According to r²SCAN, Al2CO in P-4m2, no. 115 has a hole mass (harmonic mean over directions) of 0.698 m_e.

At the TASK level, Sc3In2AlN6 in P-3m1, no. 164 shows a hole mass (harmonic mean over directions) of 0.649 m_e.

According to TASK, In4P3Sb in P-43m, no. 215 has a hole mass (harmonic mean over directions) of 0.158 m_e.

At the WC level, Cs3RbTe2 in P-4m2, no. 115 shows a hole mass (harmonic mean over directions) of 1.993 m_e.